Simulation summary

1. SrCrTiO6 [P-1]: r2SCAN ρ_calc 3.87 g cm⁻³, formation energy ΔE_cp relative to the most competing phases 50 meV/atom, cohesive energy 5.76 eV/atom
2. SrBC2 [P21/c]: r2SCAN+rVV10 ρ_calc 3.74 g cm⁻³, formation energy ΔE_cp relative to the most competing phases 30 meV/atom, cohesive energy 6.19 eV/atom
3. AlSi [P2/c]: r2SCAN ρ_calc 2.48 g cm⁻³, formation energy ΔE_cp relative to the most competing phases 88 meV/atom, cohesive energy 4.04 eV/atom, total DOS at the Fermi energy 0.24 per eV per atom
4. Lu3RhO6 [P21/c]: r2SCAN+rVV10 ρ_calc 10.01 g cm⁻³, formation energy ΔE_cp relative to the most competing phases 88 meV/atom, cohesive energy 6.73 eV/atom
5. MnFe6In4AlO18 [Pnnm]: r2SCAN+U+rVV10 ρ_calc 5.75 g cm⁻³, formation energy ΔE_cp relative to the most competing phases 61 meV/atom
6. BaTa3Zn5 [I4/mmm]: r2SCAN ρ_calc 9.33 g cm⁻³, formation energy ΔE_cp relative to the most competing phases 95 meV/atom, cohesive energy 3.78 eV/atom, total DOS at the Fermi energy 0.64 per eV per atom
7. Cr5Po2Te6 [P-3m1]: r2SCAN ρ_calc 6.99 g cm⁻³, formation energy ΔE_cp relative to the most competing phases 17 meV/atom, cohesive energy 3.10 eV/atom, total DOS at the Fermi energy 0.30 per eV per atom
8. BiCuNi2O6 [Cmmm]: r2SCAN+U+rVV10 ρ_calc 7.45 g cm⁻³, formation energy ΔE_cp relative to the most competing phases 16 meV/atom
9. Pd5Te [P6322]: PBEsol ρ_calc 11.75 g cm⁻³, formation energy ΔE_cp relative to the most competing phases 12 meV/atom, total DOS at the Fermi energy 0.83 per eV per atom
10. Sc2MoO5 [P42/m]: r2SCAN ρ_calc 4.77 g cm⁻³, formation energy ΔE_cp relative to the most competing phases 83 meV/atom, cohesive energy 6.60 eV/atom
11. Hf3TiC4 [Pm-3m]: r2SCAN ρ_calc 10.95 g cm⁻³, formation energy ΔE_cp relative to the most competing phases 47 meV/atom, cohesive energy 7.79 eV/atom, total DOS at the Fermi energy 0.12 per eV per atom
12. IrMoO5 [P21/c]: r2SCAN+rVV10 ρ_calc 7.72 g cm⁻³, formation energy ΔE_cp relative to the most competing phases 40 meV/atom, cohesive energy 5.56 eV/atom, total DOS at the Fermi energy 0.27 per eV per atom
13. RuIr3O8 [Immm]: r2SCAN ρ_calc 10.55 g cm⁻³, formation energy ΔE_cp relative to the most competing phases -1 meV/atom, cohesive energy 5.22 eV/atom, total DOS at the Fermi energy 0.42 per eV per atom
14. Ba3Nb3HO8 [C2/m]: r2SCAN ρ_calc 6.55 g cm⁻³, formation energy ΔE_cp relative to the most competing phases 68 meV/atom, cohesive energy 6.12 eV/atom, total DOS at the Fermi energy 0.30 per eV per atom
15. Sr3WTe5 [P-1]: r2SCAN+rVV10 ρ_calc 5.97 g cm⁻³, formation energy ΔE_cp relative to the most competing phases 57 meV/atom, cohesive energy 4.31 eV/atom, total DOS at the Fermi energy 0.08 per eV per atom
16. Hg3Bi2P4 [Pm]: r2SCAN+rVV10 ρ_calc 8.27 g cm⁻³, formation energy ΔE_cp relative to the most competing phases 44 meV/atom, cohesive energy 2.35 eV/atom, total DOS at the Fermi energy 0.09 per eV per atom